First-principles data

crystal; space group; functional; Ga 4p orbital occupancy per atom; normalized first moment of the occupied Ga 4p projected density of states about E_F [eV]
LaAuInGa; F-43m, #216; r2SCAN; 1.8; -2.62